At the r2SCAN+rVV10 level, UPCl10 in P-1, triclinic shows an electron effective mass along b of 2.8 m0 and a m_e* at 2° from the (100) plane normal of 25 m0. At the r²SCAN level, YSc2Ir9 in R-3m, rhombohedral shows a volume-specific absorption cross-section σ_abs/V of a small sphere in H₂O (400–700 nm) of 11 μm²/μm³ and a volume-specific absorption cross-section σ_abs/V of a small sphere in H₂O (700–1350 nm) of 2.9 μm²/μm³.